Calculated properties

HISS gives the arsenic-vacancy–hydrogen complex near the interface of Al<sub>2</sub>O<sub>3</sub>-capped cation-terminated In<sub>0.5</sub>Ga<sub>0.5</sub>As(001) (4.9 Å into the In0.5Ga0.5As from interface 1, the upper cation-terminated (001) face of In0.5Ga0.5As against Al2O3) (remark: one site in one model; shallow levels aren't counted) a stable defect charge at E<sub>F</sub> − E<sub>V</sub> = 0, with E<sub>V</sub> that of In<sub>0.5</sub>Ga<sub>0.5</sub>As of 2 e and a stable defect charge state at E<sub>F</sub> = E<sub>C</sub> of In<sub>0.5</sub>Ga<sub>0.5</sub>As of 0.00 e.